Computed values

CO2 (space group Pbcn) | r²SCAN+D4 | CBM effective mass 0.72 mₑ
YLaO2Te (space group I4mm), -2.4% equibiaxial strain in (001), other strain components zero | PBEsol | CBM effective mass 7.15 mₑ
ZnN6 (space group C2), biaxial ε_∥ = -1%, (001) plane | HSE06 (remark: doubtful) | CBM effective mass 1.45 mₑ
C4H10Se (space group P1) | LDA | CBM effective mass 0.96 mₑ
SnZnLi2S4 (space group P-42c) | WC | CBM effective mass 0.32 mₑ
CS2 (space group P4_2/mnm) | HSE06 (remark: doubtful) | CBM effective mass 1.05 mₑ
Ga2Sc3Y3N8 (space group R3m) | r²SCAN | CBM effective mass 0.37 mₑ
C6H14N8NiO2 (space group P2_1/c), external pressure of 4 GPa | mTASK (remark: doubtful) | CBM effective mass 1.93 mₑ
Ca4Mg2As2BiSb (space group Cm), under uniaxial strain of +1% in the [001] direction | PBEsol | CBM effective mass 0.30 mₑ
YAl3O6 (space group R-3) | HSE12s | CBM effective mass 0.46 mₑ
TiCdCs2O4 (space group I-4) | r²SCAN+D3(BJ) | CBM effective mass 0.61 mₑ
Ga2S2Te (space group I4_1md), under uniaxial strain of +1% in the [100] direction | LAK (remark: doubtful: the cell may not be fully relaxed) | CBM effective mass 0.45 mₑ
Zn2TiO4 (space group P4322), +0.75% biaxial strain in the (001) plane | PBEsol | CBM effective mass 1.48 mₑ
SeO2 (space group Pmc21), +1% biaxial strain in the (010) plane | LDA (remark: doubtful) | CBM effective mass 1.09 mₑ
CaSn2Te3 (space group Immm) | TASK (remark: doubtful) | CBM effective mass 0.13 mₑ
cyclododecasulfur (S), biaxial ε_∥ = +3%, (001) plane | rev-vdW-DF2 (remark: doubtful: the result may have an error that comes from the set-up or the analysis) | CBM effective mass 0.80 mₑ
NiPb2F6 (space group P-3m1) | PBEsol | CBM effective mass 1.86 mₑ
C8H10 (space group P2_1/c), external pressure of 2 GPa | rVV10 | CBM effective mass 1.83 mₑ
CrO (space group P42/mmc), -2.4% biaxial strain in the (001) plane, other dimensions held | TASK | CBM effective mass 0.88 mₑ
Cd6MgS7 (space group R3m), biaxial ε_∥ = +0.75%, (0001) plane | r²SCAN | CBM effective mass 0.18 mₑ
CuLiRbAs (space group P2_1/m) | GLLB-SC | CBM effective mass 0.43 mₑ
Cu2TeBr6 (space group R-3) | rev-vdW-DF2 | CBM effective mass 0.52 mₑ
ordered CsMg0.5Cd0.5Sb0.75As0.25 (space group Fmm2), external pressure of 1.5 GPa | MS-B86bl | CBM effective mass 0.20 mₑ
GdCN2F (space group Cmcm) | MS1 | CBM effective mass 1.70 mₑ
C3H4I2O2 (space group P2_1/c), external pressure of 0.5 GPa | LDA | CBM effective mass 2.88 mₑ
ordered Hg0.25Zn0.75S (space group P3m1), biaxial ε_∥ = +1%, (0001) plane | HSE06 | CBM effective mass 0.18 mₑ
AlAgO2 (space group P6_3/mmc), [11-20]–[1-100] shear strain: +3.6% | PBEsol | CBM effective mass 0.49 mₑ
N (space group P6_3/mmc) | r²SCAN+D3(BJ) | CBM effective mass 1.62 mₑ
PNO2Br6 (space group C2/m) | HSE12 (remark: doubtful) | CBM effective mass 6.38 mₑ
Cd5CaSe6 (space group C2/m) | r²SCAN | CBM effective mass 0.27 mₑ
BiSF (space group P63mc) | rev-vdW-DF2 (remark: doubtful) | CBM effective mass 0.41 mₑ
CClN (space group Pmmn), external pressure of 3 GPa | HSE06+D3 | CBM effective mass 0.74 mₑ